Within r2SCAN+U, La₂CoGaO₆ (space group R-3) is found to have a strongest Raman line above 50 cm⁻¹ of 537 cm⁻¹, a scattering efficiency of the strongest Raman line above 50 cm⁻¹ of 303.7 10⁻⁹ per cm and steradian, a scattering efficiency of all the Raman lines above 50 cm⁻¹, longitudinal ones aside of 1186.5 10⁻⁹ per cm and steradian, a share of the strongest Raman line in the area of all above 50 cm⁻¹, longitudinal ones aside of 26 % and a highest vibration at Γ, without the longitudinal shift of 732 cm⁻¹.

Within GGA-PBEsol, KZnAs (space group P6₃/mmc) is found to have a strongest Raman line above 50 cm⁻¹ of 243 cm⁻¹ and a highest vibration at Γ, without the longitudinal shift of 243 cm⁻¹.